With vdW-DF-C09, we obtain for the (10-10) facet of MgTlY (P-62m) (12.9 Å slab) a work function of 2.92 eV.
Calculations on the point defect Ag_Hg in HgSe₄Zn₃ (P3m1) (1/4 substitution) with HSE06 hybrid DFT yield a computed gap between filled and empty levels of 0.000 eV.
With r2SCAN meta-GGA, we obtain for Ge₂SbTe₄ (C2/m) a lattice constant a of 16.19 Å, a lattice constant b of 4.099 Å, a lattice constant c of 7.254 Å, a density of 5.974 g/cm³, a mean distance to the nearest neighbour of 2.922 Å and a β of the conventional cell of 116.1 °. Experiment gives Ge2SbTe4 (NaCl type, metastable, Fm-3m) a density of 6.23 g/cm³ (film, X-ray reflectometry).
Calculations on a 2D sheet of CuNiS₄ (C2/c) (layer number N = 1) with HISS (remark: doubtful: the k-points may have missed a band edge, or a crossing of bands) yield an electron affinity of 5.49 eV.
Calculations on the neutral point defect V_Nb (site 3 of 3) in C₃Nb₅Ta (R3) (calculated in a cell of 36 atoms) with r2SCAN meta-GGA yield a density of states within about 0.4 eV of the Fermi level of 0.489 states/eV per atom.
With DFT (PBEsol), we obtain for the point defect Cd_In (site 2 of 2) in Al₃In₂N₈Sc₃ (R3m) (dopant: Cd, 16.7%) a computed widest gap near the Fermi level of 0.853 eV and a computed gap between filled and empty levels of 0.000 eV.
Calculations on Mo substituting for Al (12-fold site) in Fe5Al8 (I-43m) (1 in 16) with DFT-LDA (remark: doubtful: it includes the strain energy of another functional's geometry) yield a substitution energy of 1.65 eV.
Calculations on AuCu₅Y₈Zn₂ (I4/mmm) with HISS yield a density of states within about 0.4 eV of the Fermi level of 0.523 states/eV per atom.
With r2SCAN meta-GGA, we obtain for the neutral point defect Heᵢ in F₆GaHgRb (P312) (calculated in a cell of 27 atoms) a computed widest gap near the Fermi level of 3.835 eV and a computed gap between filled and empty levels of 3.835 eV.
Calculations on the (100) facet of Ge₃Y (Cmcm) (6.0 Å slab) with HSE06 hybrid DFT yield a computed band gap of 0.00 eV.
Calculations on the (110) surface of HfRhPdSn (F-43m) (9.2 Å film) with HSE06 hybrid DFT (remark: doubtful: it includes the strain energy of another functional's geometry) yield a surface energy of 1.41 J/m².
Calculations on Zn substituting for In (site 2 of 2) in Gd3InO6 (R-3) (1 in 4) with DFT (PBEsol) yield a net spin moment of the cell of 83 μB and a largest spin moment on one atom of 6.829 μB.
Calculations on Ir₃Ru (P4/mmm) with HSE06 hybrid DFT yield a density of states within about 0.4 eV of the Fermi level of 0.719 states/eV per atom.
With DFT (PBEsol), we obtain for the point defect Cl_S in cobalt sulfarsenide (Pmn2₁) (1/8 substitution) a substitution energy of 1.05 eV.
Calculations on MnPSe4 (C2/m) with HSE06 hybrid DFT yield a density of states within about 0.2 eV of the Fermi level of 0.260 states/eV per atom, a spin polarisation near the Fermi level of -4.45 % and a largest spin moment on one atom of 3.545 μB.
Calculations on CaMg₆O₈V (P4/mmm) with r2SCAN meta-GGA yield a largest spin moment on one atom of 2.375 μB.
Calculations on the (010) surface of Sn2STe (Pmc21) (13.8 Å film) with HISS yield an electron affinity of 4.13 eV.
With r2SCAN meta-GGA, we obtain for the point defect Y_Sr (9-fold site) in O₁₀Sr₄Ti₃ (I4/mmm) (dopant: Y, 12.5%) (remark: doubtful: the result may have an error that comes from the set-up or the analysis) a mean distance from the doped site to its 9 nearest neighbours of 2.578 Å.
With r2SCAN meta-GGA, we obtain for the (010) facet of Ga₅Ru₆Ta (Cmmm) (6.4 Å slab) a surface energy of 1.92 J/m².
With r2SCAN+rVV10, we obtain for Cr₂NbS₆ (C2/m) a volume of 18.4 Å³ per atom.
With r2SCAN meta-GGA, we obtain for AuPt₅V₄ (P4/mmm) a formation energy of -0.53 eV per atom.
With DFT-LDA, we obtain for the (110) facet of AuHfPt₂ (P4/mmm) (12.2 Å slab) a density of states within about 0.2 eV of the Fermi level of 0.357 states/eV per atom.
With MS0, we obtain for La₃Pt₂ (R-3) a density of states within about 0.4 eV of the Fermi level of 0.908 states/eV per atom.
With DFT (PBEsol), we obtain for the (101) surface of U2Cu4As5 (I4/mmm) (7.8 Å film) a work function of 4.53 eV.
With PET-OMat-S (machine-learned potential), we obtain for the point defect Au_Pd (5-fold site) in Pd₄Sn₇Sr₃ (P-1) (1/8 substitution) a substitution energy of 0.37 eV.
With DFT (PBEsol), we obtain for a (110)-oriented slab of Co₂Ni₂Pt (about 7 Å thick, orientation given in the ordered crystal's axes, with aluminum in place of the outermost platinum) a work function of 4.81 eV.
With r2SCAN meta-GGA, we obtain for MnFe5Co2 (Cmm2) a density of states within about 0.2 eV of the Fermi level of 0.658 states/eV per atom, a spin polarisation near the Fermi level of -56.47 % and a largest spin moment on one atom of 3.534 μB.
With r2SCAN+rVV10, we obtain for the point defect Br_Se (site 2 of 2) in Ca₅MnSe₆ (C2/m) (1/18 substitution) (remark: doubtful: the moment doesn't fit the electron count, so bands are partly filled on this k-mesh) a net spin moment of the cell of 14.3 μB and a largest spin moment on one atom of 4.585 μB.
With DFT (PBEsol), we obtain for the point defect Fe_Sn in Sn₃Ti₅ (P6₃/mcm) (1/12 substitution) a density of states within about 0.4 eV of the Fermi level of 0.930 states/eV per atom.
Calculations on the point defect Sb_Ta in D022 tantalum trialuminide (1/9 substitution) with r2SCAN meta-GGA yield a substitution energy of 4.79 eV.
With DFT (PBEsol), we obtain for AgPdSc₂ (P4/mmm) a computed band gap of 0.00 eV.
Calculations on a 2D sheet of gold difluoride (Cmce) (layer number N = 1) with r2SCAN+D4 yield a cleavage energy of 0.52 J/m².